Calculated properties

Crystal & Symmetry & Case & Functional & Remark & Result \\
\hline
GaAlNSb & Pmc2₁, no. 26 & - & DFT-PBEsol & doubtful & electronic DOS in a window of about ±0.2 eV centered on the Fermi energy 0.370 states/eV per atom \\
iridium cobalt nickel silicide (IrCoNiSi₆) & I4mm, no. 107 & - & TPSS & - & electronic DOS in a window of about ±0.2 eV centered on the Fermi energy 0.283 states/eV per atom \\
PdCoOS & R3m, no. 160 & uniaxial strain ∥ [0001]: +2.4% & AM05 & doubtful & electronic DOS in a window of about ±0.2 eV centered on the Fermi energy 0.555 states/eV per atom \\
Co₂NiSn intermetallic & F4̄3m, no. 216 & - & PW91 & - & electronic DOS in a window of about ±0.2 eV centered on the Fermi energy 1.537 states/eV per atom; average v_F 1.764 10⁵ m/s; spin polarization near the Fermi level -69.09 %; maximum site-projected spin moment 1.455 μ_B \\
eta-Cu₂In & - & pressure: 2.5 GPa & optB88-vdW & - & electronic DOS in a window of about ±0.2 eV centered on the Fermi energy 0.195 states/eV per atom \\
IrSn₂ intermetallic & Fm3̄m, no. 225 & pressure: 3 GPa & DFT-PBEsol & - & electronic DOS in a window of about ±0.2 eV centered on the Fermi energy 0.408 states/eV per atom; average v_F 7.900 10⁵ m/s \\
1T-PtSe₂ & P3̄m1, no. 164 & -3% (0001) biaxial strain & rev-vdW-DF2 & - & electronic DOS in a window of about ±0.2 eV centered on the Fermi energy 0.144 states/eV per atom; strain energy per atom 19.66 meV/atom; average in-plane stress (tensile positive) -4.675 GPa \\
nickel cobalt silicide (NiCo₂Si₆) & Immm, no. 71 & - & WC & - & electronic DOS in a window of about ±0.2 eV centered on the Fermi energy 0.234 states/eV per atom \\
titanium chromium aluminum nitride (Ti₄CrAlN₂) & P6̄m2, no. 187 & uniaxial strain ∥ [0001]: -0.5% & DFT-PBEsol & - & electronic DOS in a window of about ±0.2 eV centered on the Fermi energy 0.693 states/eV per atom; spin polarization near the Fermi level -6.33 %; maximum site-projected spin moment 2.097 μ_B; strain energy per atom 0.301 meV/atom; applied uniaxial stress (σ > 0 for tension) -1.439 GPa \\
In2O2Te & I4/mmm & on the lattice of Bi2O2Te & vdW-DF-cx & - & electronic DOS in a window of about ±0.2 eV centered on the Fermi energy 0.475 states/eV per atom \\
Fe₂PtNi intermetallic & I4/mmm, no. 139 & - & DFT-r2SCAN & - & electronic DOS in a window of about ±0.2 eV centered on the Fermi energy 0.559 states/eV per atom; average v_F 5.158 10⁵ m/s; spin polarization near the Fermi level -52.54 %; maximum site-projected spin moment 3.012 μ_B \\
iron niobium selenide (FeNbSe₄) & P6̄m2, no. 187 & +1.5% uniaxial deformation along [112̄0], cell otherwise fixed & DFT (LDA) & - & electronic DOS in a window of about ±0.2 eV centered on the Fermi energy 0.731 states/eV per atom; spin polarization near the Fermi level -17.44 %; maximum site-projected spin moment 1.509 μ_B \\